DFT results

According to r2SCAN+rVV10//rev-vdW-DF2, the reaction RhCp(CO)2* → RhCp(CO)* + CO* on Rh(211) (remark: the same calculation in rev-vdW-DF2 missed its lab check; a bond is so stretched that an adsorbate may be little more than its pieces; the path may not begin at the reactant's pose; it probably has a faster way to split; the slab's lower magnetic state isn't used) has an activation barrier from the adsorbed reactant of 0.18 eV.